Simulation summary

RPBE//rev-vdW-DF2 gives RuF on I/Ru(0001) at an I precoverage of 5.9 atoms/nm² (cell cross-section 1.02 nm^2) (remark: the same calculation in rev-vdW-DF2 missed its lab check on clean surfaces) an E_f [reference phases: Ru(s), HF(g), H2(g)] of 1.36 eV and an adsorption energy relative to that on the clean surface (positive = destabilized) of 1.10 eV.